crystal  symmetry  system  experiment  theory  calculated VBM–CBM gap [eV]
PbGe3SSe3  Cm  -1.5% uniaxial strain along [010]  -  r2SCAN  0.46
PbSeSnTe  P2/m, No. 10  -  -  r2SCAN  0.00
Pb3Cd2Se5  R-3m  -  -  BLYP  0.47
carbon disulfide  P4_2/mnm, No. 136  at a pressure of 2 GPa  -  r2SCAN+rVV10  2.47
InMg2MoO6  R3, No. 146  -  -  HSE06  0.00
MnCoPtNi  Pmmm  -  -  PBEsol  0.00
AuCo4Cu5Hf6  Amm2, No. 38  -  -  r2SCAN+SOC  0.00
CoPd2PtSi5  P3m1, No. 156  -  -  HSE06  0.00
Ge5Ni4V2  Ibam, No. 72  -  -  HSE06  0.00
Co5Rh4  I4/mmm, No. 139  -  -  PBEsol+DMFT  0.00
AsPSe8Ti2  C2/m, No. 12  (001) plane strained biaxially by -3.6%, remaining dimensions unchanged  -  mBEEF  0.00
Al4Cu2NiRh  Imma, No. 74  -  -  PBEsol  0.00
B2SbAs  Cm  -  -  HSE06  1.28
C20H14F4O4  P-1, No. 2  -  -  HSE06+D3(BJ)  3.57
In2NaNi2  C2/m, No. 12  -  -  HSE06  0.00
Ag2CdGeSeTe3  Cm, No. 8  Cm atomic arrangement with 50% mixed pairs  -  HSE06  0.59
AgCuHgSe2SiTe2  C2, No. 5  -  -  HSE06  0.82
Mg2SnBeSe4  C2/m  -  -  LDA  0.21
Co2Fe5Sn  I4/mmm, No. 139  -  -  HSE06  0.00
Sr3Al2O6  I4/mmm  -1.2% biaxial strain in the (100) plane  unstrained Sr3Al2O6 (Pa-3): band gap = 6.3 eV  LDA  2.06
ordered LiSn0.5Ge0.5Se2  I-42m, No. 121  -  -  DD-PBE0  1.83
YGe2  I41/amd  +2% biaxial strain in the (001) plane, other dimensions held  unstrained YGe2 (Cc (tetragonal), I41/amd): band gap = 0 eV (a metal, no gap)  SCAN+rVV10  0.00
AgAuGa2Se4  I-4  +2.25% uniaxial strain along [100], other dimensions held  -  r2SCANh  0.70
PdSe2  Pa-3  at 5 GPa  PdSe2 (Pbca) at ambient pressure: band gap = 0.4 eV (thermal gap)  HSE06  0.00